Computed values

formula & symmetry & case & theory & result \\
\hline
K$_{4}$BePAs & R3m, rhombohedral & (11$\bar{2}$0) surface plane, 8.5 Å thick film & PET-MAD-S 1.6 (machine-learned potential) & surface energy γ 0.37 J m-2 \\
Cu$_{4}$Al & R$\bar{3}$m, rhombohedral & - & EAM (force field) & volume per atom 12.4 Å³/atom \\
Ga$_{2}$Al$_{2}$SnO$_{8}$ & C2/m, monoclinic & - & DFT (PBE) & ΔH$_{f}$ -2.24 eV per atom \\
Zn$_{2}$Cd$_{2}$Se$_{2}$STe & Pmm2, orthorhombic & - & PET-MAD-S 1.6 (machine-learned potential) & ΔH$_{f}$ -0.75 eV per atom \\